rev-vdW-DF2 predicts that L12 Pt₃Cd has a DOS within ~0.2 eV of EF of 1.021 states/eV per atom.